We ran r2SCAN+rVV10 on a freestanding (101)-oriented Hf0.5Zr0.5O2 thin film 6 cation layers thick, cut from the ferroelectric orthorhombic Pca2_1 phase (polar along c, Hf and Zr ordered in alternate layers, positive face carrying 1 extra OH⁻ and negative face 1 extra H⁺ per 37 Å²) (remark: not checked against measurements; the bare film is only metastable) and found that its ΔE_rxn per pair of charges added to the faces (clean-slab reference, H2O consumed, exothermic if negative) is -3.115 eV.

We ran PBEsol on r2SCAN+rVV10 geometries on a freestanding (001)-oriented ZrO2 thin film 8 cation layers thick, cut from the ferroelectric orthorhombic Pca2_1 phase (1 O²⁻ relocated to the positive face from the negative face for every 53 Å², 1 by 2 surface cell, polar direction parallel to c) (remark: not checked against measurements; rough, as the bare film leaves this phase) and found that its ΔE per added surface charge pair vs. the bare slab (ΔE < 0 is favorable) is 2.881 eV.

When a freestanding (011)-oriented HfO2 thin film 8 cation layers thick, cut from the ferroelectric orthorhombic Pca2_1 phase (Ps along c, 2 × (F⁻ adsorbed on the + face, F replacing O on the − face) per cell of area 37 Å²) is calculated with r2SCAN on r2SCAN+rVV10 geometries (remark: not checked against measurements; includes the effect of the field from its faces' net charge; the bare film is only metastable; it may have no barrier to the lower form; only metastable), the energy change ΔE on adding charges to the faces of the bare film by uptake of HF and loss of H2O (per pair, negative when favoured) is -2.585 eV.